| compound | space group | case | theory | remark | result |
|---|---|---|---|---|---|
| Zn2Sc2O5 | P6_3/mmc, no. 194 | -2.25% biaxial strain in (11-20), no Poisson relaxation | GGA-PBE | - | mean distance to the nearest neighbour 1.980 Å; shortest distance from Zn to its first shell of neighbours 1.951 Å; longest distance from Zn to its first shell of neighbours 2.020 Å |
| CoSi | P63/mmc | - | r2SCAN meta-GGA | - | density of states at the Fermi level 0.819 states/eV per atom; mean Fermi velocity 3.611 10⁵ m/s |
| ScCrB4 | Pmmm | - | optB88-vdW | - | magnetic moment 0.2 μB per atom |
| GaAl3B2P6 | Cm, no. 8 | biaxial ε_∥ = -4.5%, (100) plane | GGA-PBE | - | hole mass (harmonic mean over directions) 0.391 m_e; energy relative to the unstrained cell 45.09 meV/atom; mean in-plane stress, positive in tension -9.614 GPa |
| BaB2S4 | Cc, no. 9 | biaxial ε_∥ = +2.4%, (100) plane | r2SCAN meta-GGA | - | electron effective mass 1.11 electron masses |
| InMnO3 | P6_3/mmc, no. 194 | biaxial ε_∥ = -1.6%, (0001) plane | GGA-PBEsol | not the ground state | strain normal to the (0001) plane 1.448 % |
| MgPbO2 | P4/nmm, no. 129 | - | GGA-PBE | - | formation energy -1.6 eV per atom |
| WAg | Pmma, no. 51 | - | DFT-LDA | - | formation energy 0.6 eV per atom |